Simulation summary

formula & symmetry & functional & κ$_{ph}$,a (300 K, r2SCAN BTE) [W/m·K] & r2SCAN lattice thermal conductivity κ$_{L}$ in the b direction at 300 K from the phonon Boltzmann equation [W/m·K] & c-axis lattice thermal conductivity at 300 K from the Boltzmann transport equation with r2SCAN [W/m·K] & mean free path above which phonons carry half of the heat at 300 K (Boltzmann transport, r²SCAN) [nm] & κ$_{L}$ (avg., isotopically pure, 300 K, r2SCAN-BTE) [W/m·K] & 4-phonon to total scattering rate ratio for heat-carrying modes (phonon BTE, r2SCAN, 300 K) [%] \\
\hline
BaMg$_{2}$F$_{6}$ & P4/mmm & DFT (r2SCAN) & 4.52 & 4.52 & 2.23 & 20.2 & 3.77 & 18.0 \\